| crystal | system | method | remark | result |
|---|---|---|---|---|
| amorphous InGaZnO4 with a low mass density of 4.75 g cm⁻³ | In atom (bonded to 5 O at 2.04 to 2.27 Å), defect-free quenched configuration #4 | r2SCAN meta-GGA | such values missed their lab check, which had only other elements; a learned potential made the glass | nuclear quadrupole interaction constant C_Q(¹¹⁵In) 243 MHz; η_Q 0.87 |
| amorphous InGaZnO_x (In/Ga/Zn molar ratio 5/1/3) | In atom (bonded to 5 O; to 6 O without the defect; 2.44 Å from the defect) at an O vacancy (charge +2; the missing O was bonded to 4 In; nearest metals In at 2.2 Å, In at 2.4 Å, In at 2.4 Å, In at 2.4 Å and Zn at 3.6 Å) | LAK on r2SCAN geometries | such values missed their lab check, which had only other elements; a learned potential made the glass | nuclear quadrupole interaction constant C_Q(¹¹⁵In) -162 MHz |
| In-Ga-O in the amorphous phase (In:Ga at. ratio 2:1) | In atom (bonded to 6 O; 3.06 Å from the defect) at interstitial H (charge -1; as H on metal; nearest metals In at 1.9 Å, Ga at 2.4 Å, In at 2.6 Å, Ga at 2.9 Å and In at 3.0 Å) | LAK on r2SCAN geometries | such values missed their lab check, which had only other elements; a learned potential made the glass; usually not the lowest form at this charge | nuclear quadrupole interaction constant C_Q(¹¹⁵In) -349 MHz |
| amorphous InGaZnO_x (In/Ga/Zn molar ratio 3/1/1) | In atom (with a share of the trapped electrons; neighbours O at 2.04, 2.06, 2.17 and 2.36 Å; nearest metal Ga at 2.66 Å; 1.77 Å from the defect) at an O vacancy (charge 0; the missing O was bonded to 3 In and 1 Ga; nearest metals Ga at 1.6 Å, In at 1.8 Å, In at 2.4 Å, In at 2.7 Å and In at 3.4 Å) | r2SCAN meta-GGA | such values missed their lab check, which had only other elements; a learned potential made the glass | nuclear quadrupole interaction constant C_Q(¹¹⁵In) -226 MHz; η_Q 0.60 |
| In-Ga-O in the amorphous phase (In:Ga at. ratio 3:1) | In atom (bonded to 5 O; 2.05 Å from the defect) at an O vacancy (charge 0; the missing O was bonded to 4 In; nearest metals In at 1.9 Å, In at 2.1 Å, In at 2.3 Å, In at 3.0 Å and Ga at 3.2 Å) | HSE06 on r2SCAN geometries | such values missed their lab check, which had only other elements; a learned potential made the glass; it may ionize in a larger cell | nuclear quadrupole interaction constant C_Q(¹¹⁵In) 111 MHz |
| In-Zn-O in the amorphous phase (In:Zn at. ratio 5:1) | In atom (bonded to 5 O; 3.39 Å from the defect) at an O vacancy (charge 0; the missing O was bonded to 3 In; nearest metals In at 1.9 Å, In at 2.5 Å, In at 2.5 Å, In at 3.1 Å and In at 3.3 Å) | r2SCAN meta-GGA | such values missed their lab check, which had only other elements; a learned potential made the glass; it may ionize in a larger cell | nuclear quadrupole interaction constant C_Q(¹¹⁵In) -207 MHz; η_Q 0.64 |
| amorphous In-Ga oxide (In:Ga = 1:1) | In atom (with a share of the trapped electrons; neighbours O at 2.11, 2.19, 2.30 and 2.46 Å; nearest metal In at 2.93 Å; 3.68 Å from the defect) at interstitial H (charge -1; as a hydroxyl; nearest metals Ga at 2.3 Å, In at 2.5 Å, In at 2.7 Å, In at 2.7 Å and In at 2.9 Å) | HSE06 on r2SCAN geometries | such values missed their lab check, which had only other elements; a learned potential made the glass; metals trap two of the electrons, and in HSE06 such forms are almost never as stable as charge +1 | nuclear quadrupole interaction constant C_Q(¹¹⁵In) -333 MHz; η_Q 0.69 |
| amorphous In-Ga-Zn oxide (In:Ga:Zn = 5:1:6) | In atom (with a share of the trapped electrons; neighbours O at 2.20, 2.21, 2.22, 2.30 and 2.45 Å; nearest metal Ga at 2.71 Å; 1.98 Å from the defect) at an O vacancy (charge 0; the missing O was bonded to 1 In, 1 Ga and 2 Zn; nearest metals Ga at 1.5 Å, In at 2.0 Å, Zn at 2.1 Å, Zn at 2.8 Å and Zn at 2.9 Å) | LAK on r2SCAN geometries | such values missed their lab check, which had only other elements; a learned potential made the glass | nuclear quadrupole interaction constant C_Q(¹¹⁵In) -269 MHz; η_Q 0.40 |
| amorphous InGaZnO_x (In/Ga/Zn molar ratio 2/1/1) | In atom (bonded to 4 O; to 5 O without the defect; 2.68 Å from the defect) at an O vacancy (charge 0; the missing O was bonded to 4 In; nearest metals In at 1.7 Å, In at 1.9 Å, In at 2.4 Å, In at 2.7 Å and In at 3.6 Å) | r2SCAN meta-GGA | such values missed their lab check, which had only other elements; a learned potential made the glass | nuclear quadrupole interaction constant C_Q(¹¹⁵In) -242 MHz; η_Q 0.25 |
| In-Zn-O in the amorphous phase (In:Zn at. ratio 1:1) | In atom (bonded to 6 O; to 5 O without the defect; 3.38 Å from the defect) at interstitial H (charge -1; as H on metal; nearest metals In at 1.7 Å, In at 1.9 Å, In at 2.7 Å, In at 2.8 Å and In at 3.4 Å) | r2SCAN meta-GGA | such values missed their lab check, which had only other elements; a learned potential made the glass; usually not the lowest form at this charge | nuclear quadrupole interaction constant C_Q(¹¹⁵In) 306 MHz; η_Q 0.63 |
| amorphous InGaZnO_x (In/Ga/Zn molar ratio 3/1/2) | In atom (bonded to 6 O; 3.98 Å from the defect) at an O vacancy (charge +2; the missing O was bonded to 1 In, 1 Ga and 2 Zn; nearest metals Zn at 2.3 Å, In at 2.7 Å, Zn at 2.7 Å, Ga at 2.9 Å and Ga at 3.3 Å) | r2SCAN meta-GGA | such values missed their lab check, which had only other elements; a learned potential made the glass | nuclear quadrupole interaction constant C_Q(¹¹⁵In) 307 MHz; η_Q 0.76 |
| amorphous InGaZnO_x (In/Ga/Zn molar ratio 1/1/4) | In atom (bonded to 5 O; 3.45 Å from the defect) at interstitial H (charge -1; as H on metal; nearest metals Zn at 1.6 Å, Zn at 2.0 Å, Zn at 2.5 Å, Zn at 2.7 Å and Zn at 3.1 Å) | HSE06 on r2SCAN geometries | such values missed their lab check, which had only other elements; a learned potential made the glass; usually not the lowest form at this charge | nuclear quadrupole interaction constant C_Q(¹¹⁵In) -207 MHz |
| amorphous InGaZnO_x (In/Ga/Zn molar ratio 2/1/3) | In atom (bonded to 6 O at 2.12 to 2.28 Å), defect-free quenched configuration #1 | r2SCAN with semicore states | such values missed their lab check, which had only other elements; a learned potential made the glass | nuclear quadrupole interaction constant C_Q(¹¹⁵In) -208 MHz |
| In-Ga-O in the amorphous phase (In:Ga at. ratio 1:5) | In atom (bonded to 6 O; 2.98 Å from the defect) at interstitial H (charge +1; as a hydroxyl; nearest metals Ga at 2.4 Å, Ga at 2.5 Å, In at 2.5 Å, Ga at 2.8 Å and Ga at 2.9 Å) | r2SCAN meta-GGA | such values missed their lab check, which had only other elements; a learned potential made the glass | nuclear quadrupole interaction constant C_Q(¹¹⁵In) 277 MHz; η_Q 0.68 |
| amorphous In-Ga-Zn oxide (In:Ga:Zn = 1:3:2) | In atom (bonded to 5 O; 2.49 Å from the defect) at interstitial H (charge +1; as a hydroxyl; nearest metals Zn at 2.5 Å, In at 2.5 Å, Ga at 2.5 Å, Zn at 2.6 Å and In at 2.7 Å) | LAK on r2SCAN geometries | such values missed their lab check, which had only other elements; a learned potential made the glass | nuclear quadrupole interaction constant C_Q(¹¹⁵In) 212 MHz |
| amorphous InGaZnO_x (In/Ga/Zn molar ratio 2/1/2) | In atom (bonded to 6 O at 2.09 to 2.28 Å), defect-free quenched configuration #3 | HSE06 on r2SCAN geometries | such values missed their lab check, which had only other elements; a learned potential made the glass | nuclear quadrupole interaction constant C_Q(¹¹⁵In) -106 MHz |
| amorphous InGaZnO_x (In/Ga/Zn molar ratio 4/2/3) | In atom (bonded to 6 O; 3.27 Å from the defect) at interstitial H (charge -1; as a hydroxyl; nearest metals Zn at 2.5 Å, In at 2.7 Å, In at 2.7 Å, In at 2.9 Å and Ga at 3.1 Å) | HSE06 on r2SCAN geometries | such values missed their lab check, which had only other elements; a learned potential made the glass; it may ionize in a larger cell; metals trap two of the electrons, and in HSE06 such forms are almost never as stable as charge +1 | nuclear quadrupole interaction constant C_Q(¹¹⁵In) -227 MHz |
| amorphous InGaZnO_x (In/Ga/Zn molar ratio 10/1/1) | In atom (bonded to 6 O; to 5 O without the defect; 2.13 Å from the defect) at an O vacancy (charge +2; the missing O was bonded to 2 In and 1 Zn; nearest metals In at 2.1 Å, Zn at 2.2 Å, In at 2.6 Å, In at 3.3 Å and In at 3.4 Å) | r2SCAN meta-GGA | such values missed their lab check, which had only other elements; a learned potential made the glass | nuclear quadrupole interaction constant C_Q(¹¹⁵In) -214 MHz; η_Q 0.48 |
| glassy In2O3 | In atom (bonded to 6 O; 3.99 Å from the defect) at interstitial H (charge -1; as a hydroxyl; nearest metals In at 2.6 Å, In at 2.7 Å, In at 2.8 Å, In at 2.9 Å and In at 3.0 Å) | r2SCAN meta-GGA | such values missed their lab check, which had only other elements; a learned potential made the glass; metals trap two of the electrons, and in HSE06 such forms are almost never as stable as charge +1; includes a lasting rearrangement of the glass | nuclear quadrupole interaction constant C_Q(¹¹⁵In) -189 MHz; η_Q 0.39 |
| In-Ga-O in the amorphous phase (In:Ga at. ratio 1:2) | In atom (bonded to 6 O; 3.76 Å from the defect) at interstitial H (charge -1; as H on metal; nearest metals Ga at 1.5 Å, Ga at 2.2 Å, Ga at 2.8 Å, Ga at 3.1 Å and Ga at 3.7 Å) | r2SCAN meta-GGA | such values missed their lab check, which had only other elements; a learned potential made the glass; usually not the lowest form at this charge; includes a lasting rearrangement of the glass | nuclear quadrupole interaction constant C_Q(¹¹⁵In) 144 MHz; η_Q 0.11 |
| amorphous InGaZnO_x (In/Ga/Zn molar ratio 4/1/1) | In atom (bonded to 5 O; 3.80 Å from the defect) at an O vacancy (charge 0; the missing O was bonded to 1 In, 1 Ga and 2 Zn; nearest metals Ga at 1.6 Å, In at 1.7 Å, Zn at 2.4 Å, Zn at 2.5 Å and Zn at 3.5 Å) | r2SCAN meta-GGA | such values missed their lab check, which had only other elements; a learned potential made the glass | nuclear quadrupole interaction constant C_Q(¹¹⁵In) 60 MHz; η_Q 0.46 |
| In-Zn-O in the amorphous phase (In:Zn at. ratio 1:2) | In atom (bonded to 5 O; 3.88 Å from the defect) at an O vacancy (charge +2; the missing O was bonded to 3 In and 1 Zn; nearest metals In at 2.3 Å, Zn at 2.5 Å, In at 2.7 Å, In at 3.2 Å and In at 3.3 Å) | HSE06 on r2SCAN geometries | such values missed their lab check, which had only other elements; a learned potential made the glass | nuclear quadrupole interaction constant C_Q(¹¹⁵In) 181 MHz |
| In-Zn-O in the amorphous phase (In:Zn at. ratio 2:1) | In atom (neighbours O at 2.05, 2.08, 2.16, 2.19 and 2.21 Å; nearest metal In at 3.04 Å; 2.76 Å from the defect) at an O vacancy (charge +2; the missing O was bonded to 3 In; nearest metals In at 2.2 Å, In at 2.2 Å, In at 2.8 Å, In at 3.3 Å and In at 3.6 Å) | r2SCAN meta-GGA | such values missed their lab check, which had only other elements; a learned potential made the glass; includes a lasting rearrangement of the glass | nuclear quadrupole interaction constant C_Q(¹¹⁵In) 168 MHz; η_Q 0.34 |
| amorphous InGaZnO_x (In/Ga/Zn molar ratio 3/2/1) | In atom (bonded to 5 O at 2.09 to 2.27 Å), defect-free quenched configuration #1 | r2SCAN with semicore states | such values missed their lab check, which had only other elements; a learned potential made the glass | nuclear quadrupole interaction constant C_Q(¹¹⁵In) 308 MHz |